SOGGA11 gives the point defect As_Se (site 2 of 2) in LaLuCu2O2Se2 in P4mm (1 in every 8 substituted) a calculated widest gap near the Fermi level of 1.017 eV and a calculated gap between filled and empty levels of 0.000 eV.